Calculated properties

When B in place of one Rh atom 4.3 Å below the Al/Rh-terminated RhAl(110) surface is calculated with r²SCAN+rVV10 on rescaled rev-vdW-DF2 geometries (remark: the same calculation in rev-vdW-DF2 missed its lab check on pure metals), the substitutional incorporation energy (B source: gaseous BH₃ minus 3/2 H₂, Rh sink: crystalline Rh) is 3.83 eV.